Simulation summary

BaLaNi4Si2 (P-6m2); r²SCAN; width of hyperbolic range: 0.26 eV; mean interband ε2 from 800 to 2500 nm: 18
LaAu5Ga2 (Immm); r²SCAN; width of hyperbolic range: 0.00 eV; mean interband ε2 from 800 to 2500 nm: 46
La2PdGa2 (C2/m); r²SCAN; width of hyperbolic range: 0.00 eV; mean interband ε2 from 800 to 2500 nm: 39
Ag3Zn4 (I4/mmm); r²SCAN; width of hyperbolic range: 0.00 eV; mean interband ε2 from 800 to 2500 nm: 17
SrMnGaP (P4/nmm); r²SCAN+rVV10; width of hyperbolic range: 0.51 eV; mean interband ε2 from 800 to 2500 nm: 13
SrBiO3 (R-3c); r²SCAN; width of hyperbolic range: 0.00 eV; mean interband ε2 from 800 to 2500 nm: 0.06
Ca2Ag3In2 (C2/m); r²SCAN; width of hyperbolic range: 0.00 eV; mean interband ε2 from 800 to 2500 nm: 45
HfZrCTe (P-3m1); r²SCAN; width of hyperbolic range: 0.00 eV; mean interband ε2 from 800 to 2500 nm: 30
Ca3CuAu (C2/m); r²SCAN; width of hyperbolic range: 0.00 eV; mean interband ε2 from 800 to 2500 nm: 35
Ca2RhPd (P4/mmm); r²SCAN; width of hyperbolic range: 0.00 eV; mean interband ε2 from 800 to 2500 nm: 27
BaRuZnP (P4/nmm); r²SCAN; width of hyperbolic range: 0.00 eV; mean interband ε2 from 800 to 2500 nm: 22
ScPdIn (P-62m); r²SCAN; width of hyperbolic range: 0.00 eV; mean interband ε2 from 800 to 2500 nm: 29